Calculated properties

compound  case  functional  remark  core-level Si 2p3/2 binding energy (from the vacuum level of the adsorbate-free surface, calibrated to one measured line) [eV]  core-level Si 2p3/2 binding-energy shift (relative to the substrate's own line) [eV]
Br/Si(100)-(2×1) (1 ML, one Br per dimer atom)  surface Si atom (bonded to 3 Si, and to C of the adsorbate; 2.0 Å below the adsorbate-free surface's top heavy atom) beside reacted GaMe3 (split into C2H6BrGa (with Br from the slab, with no bond to the surface) and CH3 (on Si)), coverage 0.85 per nm²  HSE06 ΔSCF on r²SCAN+rVV10 geometries  its lab check passed, but had no case like this; other products may be lower  104.98  0.17